compound & space group & system & functional & surface energy σ [J/m²] \\
\hline
ZnSiSb2 & I-42d & (110) surface, 10.7 Å film & r²SCAN+D4 & 0.73 \\